DFT results

At the r2SCAN on r2SCAN+rVV10 geometries level, the reaction Al-N + NH3 → Al-NH2 + H-N of one molecule with one Al-N bond in amorphous Al3O3N (at one 2.04 Å bond picked for a low transition state, with the attacked Al bonded to 1 O and 3 N, and the leaving N to 4 Al at angles of 107°, 110° and 112° to the bond) (remark: not checked against measurements; a learned potential made the glass; other bonds change too; the search is unsure in glasses with a metal) shows an energy of the pre-reaction complex relative to the gas-phase molecule and the bare glass of 1.36 eV.